First-principles data

Task: estimate the HSE06+D3 result for InGaAl4Te6 (indium gallium aluminum telluride) (#8).
Answer: enthalpy of formation -0.38 eV/atom

Measurements on KTa0.5Nb0.5O3 (alloy) find a band gap of 3.6 eV.
Q: What does HSE06 give for K2TaNbO6 (potassium tantalum niobium oxide) (#99)?
A: The calculated smallest valence-to-conduction band separation at the same k-point is 3.27 eV, the calculated fundamental gap including spin–orbit effects is 3.23 eV, the density ρ is 5.81 g/cc and the E_compound − E_competing phases is 3 meV per atom.

Task: estimate the HSE06 result for K24Hg4BiAsTe10 (#160).
Answer: calculated band gap Eg 1.47 eV

Task: estimate the PBEsol result for C14 Nb2Ni3Si.
Answer: enthalpy of formation -0.52 eV/atom

Task: estimate the r²SCAN+rVV10 result for ZnGe2I6 (#164).
Answer: density ρ 5.24 g/cc, E_compound − E_competing phases 40 meV per atom and cohesion energy 2.45 eV/atom

Task: estimate the r²SCAN result for Mn5AlB4 (manganese aluminum boride) (#47).
Answer: rigidity modulus 139 GPa and elastic modulus 313 GPa

As measured, K2SO4 (Pnma) has a formation enthalpy of -1434 kJ/mol, or -2.123 eV/atom (298 K).
Task: estimate the PBEsol result for K2SO4 (sulfate of potash) (#62).
Answer: enthalpy of formation -1.96 eV/atom

Task: estimate the r²SCAN result for Zn4O3S (I-42m).
Answer: magnetic moment 0.00 μ_B/atom

Q: What does r²SCANh give for Zn15PdSn8O32 (Cmm2)?
A: The enthalpy of formation is -1.66 eV/atom.

Q: What does r²SCAN give for a neutral B monovacancy in Na3BN2 (#14) (under boron-rich conditions)?
A: The defect formation enthalpy ΔHf is 5.04 eV.

Q: What does HSE06 give for BiInO3 (bismuth indate) (#148)?
A: The calculated band gap Eg is 3.38 eV.

Task: estimate the the study of a defect in HSE06 (on r²SCAN+rVV10's structures) result for interstitial H in O3-NaScO2 (R-3m).
Answer: HSE06 donor level of Hi below the conduction band minimum 1.57 eV, HSE06 defect acceptor level above the VBM 4.26 eV and deepest defect level from the nearest band edge (HSE06) 1.57 eV